Within rev-vdW-DF2, ordered AlTe0.5Se0.5 (P63mc) is found to have a conduction-band effective mass of 0.43 m0.

Within DFT (PBEsol), CdGeCl6 (R-3) (on the lattice of CdSnCl6) is found to have a conduction-band effective mass of 0.49 m0.

MgO (Pm-3m) was studied in DFT (PBEsol), where its conduction-band effective mass equals 0.27 m0.

Within DFT (PBEsol), Cu3InSe4Sr (Ama2) is found to have a conduction-band effective mass of 0.12 m0.

As measured, unstrained ZnSe (zincblende, F-43m) has an electron mass of 0.17 m_e (300 K, density-of-states). wurtzite ZnSe (P63mc) (-1.5% uniaxial strain along [1-100]) was studied in optB88-vdW, where its conduction-band effective mass equals 0.09 m0.

C3H3N7O3 (P-1) (+0.8% biaxial strain in the (100) plane) was studied in HSE06+D3, where its conduction-band effective mass equals 8.01 m0.

CdPb5Se3Te3 (P3m1) (ε_biax = -1.5% in the (11-20) plane) was studied in DFT (r2SCAN), where its conduction-band effective mass equals 0.19 m0.

C10H18Br2N4S2Sn (P-1) (-1.2% [010] uniaxial strain) was studied in r2SCAN+rVV10 (remark: doubtful: the cell's symmetry or starting geometry may have kept it from a lower structure), where its conduction-band effective mass equals 3.12 m0.

SnSi5N8 (Pm) (+2.25% shear strain between [010] and [001]) was studied in DFT (PBEsol), where its conduction-band effective mass equals 0.51 m0.

Within DFT (LDA), HgMg4PbSe4Te2 (Cm) (ε_biax = -3% in the (010) plane) is found to have a conduction-band effective mass of 0.19 m0.

A 2D sheet of ordered SnSe0.75Te0.25 (biaxial in-plane strain ε = +0.75%) was studied in DFT (r2SCAN) (remark: doubtful), where its conduction-band effective mass equals 0.18 m0.

Within DFT (r2SCAN), AsCs5LiSb (R3m) is found to have a conduction-band effective mass of 0.21 m0.

B2F8Sr (P-3m1) was studied in r2SCAN+rVV10, where its conduction-band effective mass equals 0.70 m0.

C8H7NO2 (P21) was studied in HSE06+D3(BJ), where its conduction-band effective mass equals 3.74 m0.

Within AM05+U, CdPb4S2Se3 (R-3m) (in the unit cell of Pb4MgS2Se3) (remark: doubtful) is found to have a conduction-band effective mass of 0.13 m0.

Within HISS, UBi2O6 (P-3m1) (+3% biaxial strain in the (0001) plane) is found to have a conduction-band effective mass of 3.83 m0.

Within hybrid DFT (HSE06), RaAgSF (P4/nmm) (+3% uniaxial strain along [001]) is found to have a conduction-band effective mass of 0.30 m0.

AlAsIn2P2 (P3m1) (ε_biax = +0.8% in the (0001) plane) was studied in LAK, where its conduction-band effective mass equals 0.14 m0.

MgSn5O6 (P4mm) (+1% biaxial strain in the (001) plane) was studied in rev-vdW-DF2, where its conduction-band effective mass equals 0.39 m0.

C8H12S4 (P-1) was studied in DFT (LDA) (remark: doubtful), where its conduction-band effective mass equals 2.68 m0.

As2BaHfO8 (P-3m1) (in the unit cell of BaHfP2O8) was studied in LMBJ (remark: doubtful), where its conduction-band effective mass equals 0.79 m0.

phenanthrene (C14H10) (P = 3 GPa) was studied in PBEsol+D3(BJ) (remark: doubtful), where its conduction-band effective mass equals 2.28 m0.

YInCl6 (C2/c) was studied in r2SCAN+D3(BJ), where its conduction-band effective mass equals 1.03 m0.

MgS (magnesium monosulfide) (R3m) was studied in HISS, where its conduction-band effective mass equals 0.28 m0.